DFT results

With hybrid DFT (HSE06), we obtain for Nb$_{2}$RuAl$_{3}$ in P6$_{3}$/mmc a formation energy per atom of -0.57 eV/atom. With DFT (r2SCAN), we obtain for HfPd2P2 in P-3m1 a formation energy per atom of -0.82 eV/atom. With DFT (PBEsol), we obtain for Mg7PbS4Se2Te2 in I4mm a formation energy per atom of -1.07 eV/atom. With PBEsol+D3(BJ), we obtain for In7P6As in R3m (remark: doubtful: it includes the strain energy of another functional's geometry) a formation energy per atom of -0.13 eV/atom. With DFT (PBEsol), we obtain for SrP$_{3}$ in C2/m a formation energy per atom of -0.69 eV/atom. With mBEEF, we obtain for Sn$_{3}$GeTe$_{4}$ in Amm2 (remark: doubtful: it includes the strain energy of another functional's geometry) a formation energy per atom of -0.10 eV/atom. With SevenNet-l3i5 (machine-learned potential), we obtain for Cd$_{2}$Zn$_{8}$Se$_{7}$STe$_{2}$ in C2 a formation energy per atom of -0.64 eV/atom. Calculations on Cd$_{3}$HgO$_{4}$ in Pmn2$_{1}$ with r²SCAN+D3(BJ)-ATM yield a formation energy per atom of -0.95 eV/atom. With DFT (PBEsol), we obtain for Fe$_{6}$Co$_{6}$NiPt in Amm2 a formation energy per atom of 0.01 eV/atom. With PET-MAD-S 1.6 (machine-learned potential), we obtain for Sc$_{8}$Sn$_{2}$SeS$_{5}$ in Immm a formation energy per atom of -1.66 eV/atom. Calculations on Cs2MgSi in Cmcm with PET-OMat-S (machine-learned potential) yield a formation energy per atom of 0.07 eV/atom. Calculations on SrAu2AgGe in Imm2 with AM05 (remark: doubtful: it includes the strain energy of another functional's geometry) yield a formation energy per atom of -0.41 eV/atom. Calculations on TaW3Mo4 in P2/m with DFT (LDA) yield a formation energy per atom of -0.06 eV/atom. Calculations on In2Sb4Se4Te5 in Cm with HSE06+D3(BJ) (remark: doubtful: it includes the strain energy of another functional's geometry) yield a formation energy per atom of -0.25 eV/atom. Calculations on Ti2Co3NiGe4 in C222 with DFT (r2SCAN) yield a formation energy per atom of -0.24 eV/atom. With optB88-vdW, we obtain for Co2Ni2Ge3Si5 in Cm (remark: doubtful: it includes the strain energy of another functional's geometry) a formation energy per atom of -0.20 eV/atom.